{"formula": "TiMoAl₄", "sg": "P2/c, no. 13", "xc": "r2SCAN meta-GGA", "ρ_calc [g cm⁻³]": 4.489, "mean nearest-neighbor separation [angstrom]": 2.711, "cell parameter a [angstrom]": 5.342, "b [angstrom]": 5.065, "unit-cell parameter c [angstrom]": 6.914, "angle β between the conventional lattice vectors a and c [deg]": 95.42}